First-principles data

clean c-TaN(100) with a distorted structure, Hf atom (bonded to 4 N, and to N of the surface) of intact adsorbed Hf(NEtMe)4, surface coverage 0.65 nm⁻²; RPBE ΔSCF on r2SCAN+rVV10 geometries (remark: its lab check passed, but had no case like this; the thin slab distorts; the surface is metastable, as it has a lower form; the slab is probably too thin, so it may be 0.4 eV off; its calibration, in a metal, may not carry over; less sure for a transition metal in a compound); Hf 4f7/2 core-level binding energy relative to E$_{F}$ (calibrated against one experimental peak): 15.74 eV
gaseous Zr(NEtMe)3, name: tris(ethylmethylamido)zirconium; binary-encounter-Bethe (BEB) theory on G0W0 levels//ωB97X-D3(BJ) (remark: not checked against measurements); electron-impact TICS at 8 eV: 0.947 Å²; electron-impact TICS at 10 eV: 2.57 Å²; electron-impact TICS at 12 eV: 4.43 Å²; electron-impact TICS at 15 eV: 8.73 Å²; electron-impact TICS at 20 eV: 17.8 Å²; electron-impact TICS at 30 eV: 30.3 Å²